r²SCAN+rVV10 run on low-cristobalite SiO2(101) (single-silanol coverage: 4.9 nm⁻²), band of the Si-O stretch of OH bonded to Si (mixed with the bend of OH bonded to Si; motion of the slab's own bonds; 3 modes per cell) at the reacting site before the step O-H* + Mo(NtBu)2(NMe2)2 → O-Mo(NtBu)2(NMe2)* + HNMe2, 1.6 nm² surface cell (remark: not checked against measurements) finished: infrared intensity (per cell, field normal to the surface) = 410 km/mol
r²SCAN run on CoSi (space group P2_13), freestanding (100) thin film (t = 0.66 nm), 12 atomic layers, both surfaces Co/Si-terminated and cleaved 1.32 Å above the next Co/Si layer (remark: magnetic here, unlike the bulk, perhaps spuriously; functionals differ widely on its moments) finished: largest atomic magnetic moment = 1.31 μB, lowest atomic magnetic moment (negative if opposed to the largest) = -0.03 μB, net sum of the atomic magnetic moments (per 12-atom cell) = 5.20 μB
r²SCAN+rVV10 run on slab model of the tetragonal ZrO2 (112) surface (P42/nmc, free-standing, 8 cation layers), Miller indices referred to a 3.6 × 3.6 × 5.2 Å cell, 4 H2O adsorbed per 37 Å² surface cell on each side (remark: not checked against measurements; it may have no barrier to the lower form; only metastable) finished: spacing between cation layers 1 and 2 (counted from the surface, mean of both faces) = 1.833 Å, spacing between cation layers 2 and 3 (counted from the surface, mean of both faces) = 1.821 Å, spacing between cation layers 3 and 4 (counted from the surface, mean of both faces) = 1.837 Å, spacing between cation layers 4 and 5 (counted from the surface, mean of both faces) = 1.812 Å
rev-vdW-DF2 run on the reaction CH2CH2OH* → CH2CHOH* + H* on Ru(0001) finished: C-H distance in the transition state (breaking bond) = 1.41 Å, magnitude of the transition state's imaginary frequency (rigid slab) = 716 cm-1, net Bader charge on the adsorbate in the transition state = -0.26 e, zero-point correction to the forward barrier = -0.16 eV